Q: What does DD-r²SCANH give for germanium(IV) sulfide [#43]?
A: The calculated max. energy gap near EF is 4.432 eV and the calculated electronic gap between occupied and empty levels is 4.432 eV.
As measured, GeS2 (amorphous) has an optical gap of 3.07 eV.

Q: What does LDA give for ordered BaSe0.2S0.6Te0.2 [#44] (remark: doubtful: it includes the strain energy of another functional's geometry)?
A: The mixing energy relative to Ba5Se4Te and Ba5S4Te in the Immm structure is 6.216 meV/atom.

Q: What does AM05 give for In2Pt (101) [#140] (6.4 Å film)?
A: The average DOS within approximately ±0.2 eV of the Fermi level is 0.510 states/eV per atom.

Q: What does PBEsol give for a neutral O vacancy in SrHOI [C2/m] (32-atom cell)?
A: The calculated max. energy gap near EF is 3.834 eV and the calculated electronic gap between occupied and empty levels is 3.834 eV.